Calculated properties

formula, symmetry, case, method, result
(100)-oriented PdNiGe₂ surface, Pmn2₁, 14.3 Å film, optB88-vdW, density of states within about 0.2 eV of the Fermi level 0.421 states/eV per atom
W3MoSe4Te4, Cm, -, PBE+D3(BJ), formation energy -0.33 eV per atom
PtPdGeSi, P2₁/m, -, RPBE, density of states within about 0.2 eV of the Fermi level 0.277 states/eV per atom
(010)-oriented GaAl₂P₃ surface, Imm2, 17.5 Å film, PBE0@PBE, calculated band gap 2.51 eV